At the r²SCAN+rVV10 level, K2PdSe4V (space group Fddd, no. 70) shows a mean Bader basin volume (K) of 21.9 Å³, a mean Bader basin volume (Pd) of 21.9 Å³, a mean Bader basin volume (V) of 10.8 Å³ and a mean Bader basin volume (Se) of 34.3 Å³.
At the DFT-r2SCAN level, KNa(BH4)2 (space group R-3m) shows a mean Bader basin volume (K) of 20.3 Å³, a mean Bader basin volume (Na) of 9.5 Å³, a mean Bader basin volume (B) of 3.9 Å³ and a mean Bader basin volume (H) of 10.7 Å³.
According to DFT-r2SCAN, AlCoPdTi (space group F-43m, no. 216) has a mean Bader basin volume (Ti) of 9.6 Å³, a mean Bader basin volume (Co) of 16.2 Å³, a mean Bader basin volume (Pd) of 22.0 Å³ and a mean Bader basin volume (Al) of 7.7 Å³.
According to DFT-r2SCAN, LaScSn6 (space group P4/mmm, no. 123) has a mean Bader basin volume (La) of 22.9 Å³, a mean Bader basin volume (Sc) of 13.5 Å³ and a mean Bader basin volume (Sn) of 28.6 Å³.
According to DFT-r2SCAN, Cr5FeV6 (space group Immm, no. 71) has a mean Bader basin volume (V) of 11.3 Å³, a mean Bader basin volume (Cr) of 13.7 Å³ and a mean Bader basin volume (Fe) of 15.4 Å³.
According to DFT-r2SCAN, IrY8Zn2 (space group C2/m, no. 12) has a mean Bader basin volume (Y) of 21.7 Å³, a mean Bader basin volume (Ir) of 45.0 Å³ and a mean Bader basin volume (Zn) of 37.3 Å³.
At the DFT-r2SCAN level, NpO6RbSr2 (space group P2_1/c, no. 14) shows a mean Bader basin volume (Rb) of 25.7 Å³, a mean Bader basin volume (Sr) of 18.1 Å³, a mean Bader basin volume (Np) of 13.3 Å³ and a mean Bader basin volume (O) of 16.7 Å³.
At the DFT-r2SCAN level, FNZn2 (space group I-42d, no. 122) shows a mean Bader basin volume (Zn) of 12.1 Å³, a mean Bader basin volume (N) of 14.6 Å³ and a mean Bader basin volume (F) of 13.9 Å³.